Computed values

* lanthanum aluminum germanide LaAl$_2$Ge$_2$ in P$\bar{3}$m1, +2% uniaxial deformation along [0001]: r²SCAN ρ$_{0λ}$ along c 63.95 10⁻¹⁶ Ω m², energy difference ΔE with respect to the unstrained lattice 2.536 meV/atom, longitudinal stress in uniaxial tension (+) or compression (−) 1.694 GPa